Task: estimate the LAK result for a neutral Pt vacancy in MgPt4PdSb [P4/mmm] (28-atom cell, from the pure elements) (remark: doubtful: it includes the strain energy of another functional's geometry).
Answer: E_form 0.93 eV

Task: estimate the WC result for a neutral C interstitial in Sr2AgGe2 [C2/m] (30-atom cell, from the pure elements) (remark: doubtful: it includes the strain energy of another functional's geometry).
Answer: E_form 2.12 eV

Task: estimate the MACE-MPA-0 (machine-learned potential) result for neutral bismuth on the tin site in trigonal Ba3Sn2BiO9 [P-3m1, #164] (30-atom cell, chemical potentials of the pure elements).
Answer: E_form 2.05 eV

Task: estimate the r2SCAN result for neutral interstitial hydrogen in tetragonal ordered Zr2Ge0.5Si0.5 [P4/mcc, #124] (24-atom cell, chemical potentials of the pure elements).
Answer: E_form -1.01 eV

Q: What does PET-MAD-S 1.6+D3(BJ) (machine-learned potential) give for a neutral Te vacancy (next to 4 Zn) in HgZn3STe3 [Amm2] (32-atom cell, from the pure elements)?
A: The E_form is 3.61 eV.

Task: estimate the r2SCAN result for a neutral Si vacancy (site 2 of 3) in CoSi4 [P3121] (30-atom cell, Si-rich).
Answer: E_form 1.71 eV

Task: estimate the r2SCAN+SOC result for neutral gold on the bismuth site in tetragonal Au2Ag2SnBi [I4mm, #107] (30-atom cell, chemical potentials of the pure elements) (remark: doubtful: it includes the strain energy of another functional's geometry).
Answer: E_form 0.02 eV

Task: estimate the HSE06 result for a neutral magnesium monovacancy (next to 12 Mg) in hexagonal Mg14MnBi [P-6m2, #187] (32-atom cell, chemical potentials of the pure elements) (remark: doubtful: it includes the strain energy of another functional's geometry).
Answer: E_form 0.82 eV

Q: What does LDA give for a neutral phosphorus monovacancy (next to 4 La and 2 Y) in tetragonal LaYP2 [P4/mmm, #123] (32-atom cell, chemical potentials of the pure elements) (remark: doubtful: it includes the strain energy of another functional's geometry)?
A: The E_form is 3.09 eV.

Q: What does r2SCAN+SOC give for neutral antimony on the scandium site (next to 4 Sb and 2 Se) in orthorhombic Sc4Sb3Se [Cmmm, #65] (32-atom cell, chemical potentials of the pure elements) (remark: doubtful: it includes the strain energy of another functional's geometry)?
A: The E_form is 3.57 eV.

Q: What does MACE-MPA-0 (machine-learned potential) give for a neutral molybdenum monovacancy in orthorhombic MoReS2Te2 [Imm2, #44] (24-atom cell, chemical potentials of the pure elements)?
A: The E_form is 2.82 eV.

Q: What does HSE06+D3(BJ) give for neutral sulfur on the selenium site (site 1 of 6) in trigonal HfSnSSe3 [P3m1, #156] (36-atom cell, chemical potentials of the pure elements) (remark: doubtful: it includes the strain energy of another functional's geometry)?
A: The E_form is -0.22 eV.

Q: What does PET-MAD-S 1.6 (machine-learned potential) give for neutral scandium on the lanthanum site in tetragonal LaScPd6 [P4/mmm, #123] (32-atom cell, chemical potentials of the pure elements)?
A: The E_form is -0.05 eV.

Q: What does HSE06 give for a neutral Se-on-Pb antisite (next to 6 Se) in Pb3Sn2SSe4 [I4/mmm] (30-atom cell, from the pure elements)?
A: The E_form is 2.50 eV.

Task: estimate the PBEsol result for neutral nickel on the cobalt site (next to 6 Co and 6 Ni) in trigonal Co7Ni2 [P-31m, #162] (27-atom supercell, Ni-rich conditions).
Answer: E_form -0.03 eV

Task: estimate the HSE06 result for a neutral barium monovacancy in tetragonal BaZn2Bi2 [I4/mmm, #139] (25-atom cell, chemical potentials of the pure elements) (remark: doubtful: it includes the strain energy of another functional's geometry).
Answer: E_form 3.17 eV